Task: estimate the r2SCAN meta-GGA result for YIn(BO3)2 (space group R-3).
Answer: energy of formation -2.82 eV/atom

Task: estimate the r2SCAN meta-GGA result for the point defect V_Nb (q = 0) in lithium niobite (LiNbO₂) (Nb-rich).
Answer: defect formation energy 3.79 eV

Q: What does r2SCAN meta-GGA give for a FeSi-type AlPd(2 0 1) slab?
A: The surface energy is 1.66 J/m2.

Task: estimate the DD-r²SCANH with spin-orbit coupling result for BeMgSe₂ (space group I-42d, No. 122).
Answer: computed band gap 4.18 eV

Task: estimate the r2SCAN meta-GGA result for InCd₆Li₁₂ (space group R-3, No. 148).
Answer: bulk modulus 29 GPa

Q: What does r2SCAN meta-GGA give for the (1 0 2) facet of tungsten digermanide (WGe₂) (space group Pnma, No. 62) (slab: large)?
A: The adsorption energy of O by r2SCAN is -0.92 eV, the adsorption energy of OH by r2SCAN is -0.82 eV and the adsorption energy of O less that of OH by r2SCAN is -0.10 eV.

Q: What does HSE06 hybrid DFT give for AlBaH₅ (space group Pmn2₁, No. 31)?
A: The computed band gap is 4.11 eV.

Q: What does HSE06 hybrid DFT give for BeMgSi₂P₄ (space group I-4, No. 82)?
A: The computed least direct gap is 1.97 eV.

Task: estimate the r2SCAN meta-GGA result for Al₄NiNd (space group Cmcm, No. 63).
Answer: bulk modulus 94 GPa

Q: What does r2SCAN meta-GGA give for the point defect Sᵢ in RhTi₃N (space group Cmcm, No. 63) (remark: sensitive to the k-mesh)?
A: The binding energy of one added S atom is -0.28 eV.

Q: What does r2SCAN meta-GGA give for HgTm (space group Pm-3m, No. 221)?
A: The mean energy of a set of vacancies is 1.15 eV.

Task: estimate the r2SCAN meta-GGA result for Hg2CdTe2Se (space group P3m1).
Answer: bulk modulus 43 GPa

Task: estimate the r²SCAN (on a learned potential's structures, which DFT didn't relax again where its forces were small, with any size correction from that potential's own relaxations) result for ZrBaN₂ (space group P4/nmm, No. 129) (ion: Li, by: interstitial, directions: 1).
Answer: migration barrier for interstitial Li along the easiest path 0.71 eV

Q: What does r²SCAN+rVV10 give for Bi2Ir2O7 (space group Fd-3m)?
A: The density is 11.11 g/cm³, the energy above competing phases is -12 meV/atom, the cohesive energy is 4.82 eV/atom and the states at Fermi level is 0.36 per eV per atom.

Q: What does r2SCAN meta-GGA give for a Ti₄InN₃(10-11) slab (space group P6₃/mmc, No. 194)?
A: The surface energy is 1.88 J/m2.

Q: What does r²SCAN+rVV10 give for Hg₂As₃Br (space group C2/c, No. 15)?
A: The density is 7.68 g/cm³, the energy above competing phases is -33 meV/atom and the cohesive energy is 2.22 eV/atom.

Task: estimate the r²SCAN+U result for a GeV₃O₉(0 1 0) slab (space group Cc, No. 9).
Answer: adsorption energy of H on an anion -1.16 eV

Task: estimate the r²SCAN+rVV10 result for a BeSiAsP(0 1 0) slab (space group Cc, No. 9).
Answer: surface energy 1.24 J/m2

Q: What does HSE06 hybrid DFT give for a neutral S vacancy in AlSiS (space group R-3m) (S-rich)?
A: The defect formation energy is 4.29 eV.

Q: What does r2SCAN meta-GGA give for InHgAsSe (space group R3m, No. 160)?
A: The volume is 29.0 Å³/atom.

Q: What does r2SCAN meta-GGA give for Zr4NiP (space group P4/mcc)?
A: The shear modulus is 52 GPa and the Young's modulus is 137 GPa.

Q: What does r2SCAN meta-GGA give for ZnIrTa (space group Cmcm, No. 63)?
A: The energy of formation is -0.51 eV/atom.

Task: estimate the r²SCAN+rVV10 result for Sb₅Se₈ (space group F-43m, No. 216).
Answer: energy of formation -0.18 eV/atom

Task: estimate the r²SCAN+U result for Ca₈Mo₁₅O₃₂Te (space group P1, No. 1).
Answer: volume 13.7 Å³/atom